Computed values

PbMg5Se6 [P3m1] was studied in MACE-MPA-0 (machine-learned potential), where its energy of formation equals -1.1 eV/atom.
A free-standing 2D crystal of HfSeO (+2% biaxial strain in its plane) was studied in PBE, where its energy relative to the unstrained cell equals 12.46 meV/atom and its mean in-plane stress, positive in tension equals 2.795 N/m.
Sn5Ge11 [P3m1, #156] was studied in PBEsol, where its calculated band gap equals 0.0 eV.
Within LDA, WMo3S6Se2 [Pm] (+1% uniaxial strain along [010]) is found to have a calculated band gap of 0.8 eV.
Within PBE, AlGaIn2Sb4 [Fmm2, #42] is found to have a volume of 33 Å³/atom.
NbO2 [C2/m, #12] was studied in r²SCAN, where its lattice constant a equals 13.20 Å, its lattice constant b equals 3.867 Å, its lattice constant c equals 6.838 Å, its density equals 5.112 g/cm³, its mean distance to the nearest neighbour equals 1.928 Å and its β of the conventional cell equals 111.5 °. As measured, NbO2 (tetragonal, I41/a) has a density of 5.9 g/cm³ (theoretical density).
ZrSi3C4 [P3m1, #156] was studied in GFN1-xTB (tight binding), where its elastic constant C11 equals 323.6 GPa, its elastic constant C12 equals 104.4 GPa, its elastic constant C13 equals 79.06 GPa, its elastic constant C33 equals 315.8 GPa and its elastic constant C44 equals -25.46 GPa.
Within PBE, ZrHfO4 [C2/m, #12] (+0.5% biaxial strain in the (010) plane) is found to have a hole mass (harmonic mean over directions) of 0.718 m_e, an energy relative to the unstrained cell of 0.610 meV/atom and a mean in-plane stress, positive in tension of 1.967 GPa.
Within PBE, Zn2SiO4 [I-42d] (+2.4% uniaxial strain along [001]) is found to have an energy relative to the unstrained cell of 1.700 meV/atom and a uniaxial stress, positive in tension of 1.909 GPa.
Within r²SCAN+rVV10, WMo3Te8 [Imm2, #44] (-2% biaxial strain in the (010) plane) is found to have a volume of 25 Å³/atom.
Within rev-vdW-DF2, WPdS3Se [P3m1, #156] (at 4.5 GPa) is found to have a change in volume of -7.545 %.
Within LDA (VWN), K2ClBr [R-3m] is found to have a calculated band gap of 4.1 eV.
Within PET-MAD-S 1.6 (machine-learned potential), TlPbI3 [Cmcm] is found to have an energy of formation of -0.9 eV/atom.
CrMo5N6 [C2/m, #12] (-1% biaxial strain in the (001) plane) was studied in PBEsol, where its lattice constant a equals 14.45 Å, its lattice constant b equals 2.784 Å, its lattice constant c equals 5.591 Å, its density equals 9.093 g/cm³, its mean distance to the nearest neighbour equals 2.099 Å and its shortest distance from Mo to its first shell of neighbours equals 2.103 Å.
KRbCd2O3 [R-3m] (at 1 GPa) was studied in HSE06, where its calculated smallest direct gap equals 0.573 eV.
ScTlSSe [R3m, #160] was studied in PBE, where its calculated band gap equals 0.6 eV.
AlGa2P3 [Cm, #8] was studied in PBE+D3 (remark: doubtful: it includes the strain energy of another functional's geometry), where its energy relative to the Imm2 order equals -0.407 meV/atom.
Al4Cu3Ti7 [P4mm, #99] (-1% biaxial strain in the (001) plane) was studied in PBE, where its strain normal to the (001) plane equals 1.159 %.
Within WC, PdIrGe [P4/nmm, #129] is found to have a density of states within about 0.2 eV of the Fermi level of 0.677 states/eV per atom.
SnTi2Ba3O9 [Amm2, #38] was studied in MACE-MPA-0 (machine-learned potential) (remark: without LO-TO splitting), where its top optical phonon equals 707 cm-1.
Ga2Ni2NbSr [Imm2, #44] (at 0.5 GPa) was studied in optB88-vdW, where its density of states within about 0.2 eV of the Fermi level equals 0.686 states/eV per atom.
Within PBEsol, Li2Ba2Cd3Sn3 [Cm] (-0.75% biaxial strain in the (100) plane) (remark: doubtful: the k-mesh, or the interpolation on it, may be too coarse) is found to have a volume of 27 Å³/atom.
Within EAM (force field), Au7Pt [Fm-3m, #225] is found to have a shear modulus (Hill average) of 28.35 GPa, a Young's modulus (Hill average) of 80.49 GPa, an elastic constant C11 of 187.3 GPa, an elastic constant C12 of 156.9 GPa, an elastic constant C44 of 42.92 GPa and a Poisson's ratio (Hill average) of 0.420.
Within TPSS, Hf2SrPbO6 [P4/mmm, #123] (at 3 GPa) is found to have a calculated smallest direct gap of 3.399 eV.